DFT results

According to r2SCAN+rVV10, Cs8Cd9Te15 [Cm] has a V/N of 39 Å^3/atom.
According to optB86b-vdW, Pd2Pt [Immm] has a V/N of 15 Å^3/atom.
At the r²SCAN level, CsAgIn2Te4 (cesium silver indium telluride) [P3121, no. 152] shows a V/N of 38 Å^3/atom.
At the r²SCAN level, Mo3Al2Ge4 (molybdenum aluminum germanide) [C2, no. 5] shows a V/N of 15 Å^3/atom.
At the r²SCAN level, D011 nickel trialuminide shows a V/N of 14 Å^3/atom.
At the r²SCAN level, cadmium peroxide [P42/mnm, no. 136] shows a V/N of 13 Å^3/atom.
According to r2SCAN+rVV10, intermetallic Cd3In4Al [I4/mmm, no. 139] has a V/N of 23 Å^3/atom.
At the r2SCAN+rVV10 level, HgMo2Te2Se2 [P-3m1, no. 164] shows a V/N of 24 Å^3/atom.
According to r2SCAN+rVV10, MgHg2Cd2Se5 (magnesium mercury cadmium selenide) [I-4m2, no. 119] has a V/N of 28 Å^3/atom.
According to r²SCAN, Sr2CaTi3Pd6Sb6 [P-3m1, no. 164] has a V/N of 22 Å^3/atom.
According to r²SCAN, HfZrRuPtSnTe [Pmm2, no. 25] has a V/N of 21 Å^3/atom.
According to r2SCAN+rVV10, Pd2SnS6 [P-3m1] has a V/N of 20 Å^3/atom.
At the r2SCAN+rVV10 level, Li2PtS2 (lithium platinum sulfide) [Immm, no. 71] shows a V/N of 18 Å^3/atom.
At the r2SCAN+rVV10 level, LiBi3S5 [P-1] shows a V/N of 25 Å^3/atom.
According to r2SCAN+rVV10, Na2BaNb4O8 [P63/mmc] has a V/N of 13 Å^3/atom.
At the r²SCAN level, CaTi2O5 (calcium titanium oxide) [Pmmn, no. 59] shows a V/N of 13 Å^3/atom.
According to r²SCAN, Tl4O3 (thallium oxide) [P21/m, no. 11] has a V/N of 20 Å^3/atom.
According to r2SCAN+U, FeOsO4 [I41md] has a V/N of 11 Å^3/atom.
At the r²SCAN level, Ba2Nb5V3O11N [Amm2, no. 38] shows a V/N of 12 Å^3/atom.
At the r²SCAN level, MnFeN2 (manganese iron nitride) [P-4m2, no. 115] shows a V/N of 11 Å^3/atom.
According to HSE06, La4Bi2O9 (lanthanum bismuth oxide) [P1, no. 1] has a V/N of 20 Å^3/atom.
At the r²SCAN level, CaRuAl4As2 [R-3m] shows a V/N of 20 Å^3/atom.
According to r2SCAN+rVV10, CaGeTe2 [R-3m, no. 166] has a V/N of 29 Å^3/atom.
At the r²SCAN level, Cu4B9Se9 [P-1, no. 2] shows a V/N of 20 Å^3/atom.